DFT results

tungsten carbide W2C [P-31m, trigonal], K in solid solution, chemical potentials bounded by the elemental phases or spontaneous vacancy formation, competing compounds not considered | PBEsol on r2SCAN geometries (remark: the same calculation in r2SCAN missed its lab check) | equilibrium Ea for W-vacancy-assisted diffusion from the ground-state site, W-rich: 4.72 eV | equilibrium activation energy Q for diffusion via W vacancies in the C-rich limit, measured from its lowest-energy site: 4.61 eV